Q: What does transition-state theory on ωB97M-V//r²SCAN+rVV10 give for tetrakis(ethylmethylamido)hafnium adsorbed on Si(100)-(2×1) with one Si–OH and one Si–H per dimer and all Si–OH sites along the same edge of the row (cell footprint 1.18 nm², gas pressure set to 10 Pa) (remark: not checked against measurements; crowded by its periodic images)?
A: The log10 of the fractional coverage of physisorbed or chemisorbed intact molecules in equilibrium with the gas at 250 °C, not counting reactions is -6.0.

Task: estimate the transition-state theory on HSE06-D3(BJ)//r²SCAN+rVV10 result for H2 adsorbed on amorphous Si3N4 with 4.3 NH2 and 4.3 NH per nm², carrying the product of N-H* + Ru(acac)2(CO)2 → N-Ru(acac)(CO)2* + Hacac (2.33 nm² cell, gas at 10 Pa) (remark: not checked against measurements; one patch of a glass that a learned potential made; the precursor's own reaction is doubtful; the slab has a lower form).
Answer: log10 of the fractional coverage of physisorbed or chemisorbed intact molecules in equilibrium with the gas at 250 °C, not counting reactions -6.9

Q: What does transition-state theory on r²SCAN+rVV10 give for HfCl4 adsorbed on a full inhibitor layer of butanethiol (bound by BuSH → C4H9S* + ½ H2; 5.3 per nm²), less one molecule per cell, on W(110) + (2×1)-O(3-fold hollow) at θ = 1/2 (cell footprint 1.70 nm², gas pressure set to 10 Pa) (remark: not checked against measurements; the adsorbed precursor has a lower state, perhaps behind a barrier; the reference layer relaxed to a lower form; with estimated vibrations)?
A: The log10 of the fractional coverage of physisorbed or chemisorbed intact molecules in equilibrium with the gas at 250 °C, not counting reactions is -8.5.

Q: What does transition-state theory on optB88-vdW//r²SCAN+rVV10 give for HfCl4 adsorbed on a full inhibitor layer of aniline (bound by aniline → C6H6N* + H*; 1.7 per nm²) on bare RuO2(110) (1.18 nm² cell, gas at 10 Pa) (remark: not checked against measurements; its electronic state is in doubt; r2SCAN+rVV10's magnetism here may be an artefact; with estimated vibrations)?
A: The log10 of the fractional coverage of physisorbed or chemisorbed intact molecules in equilibrium with the gas at 250 °C, not counting reactions is 0.0.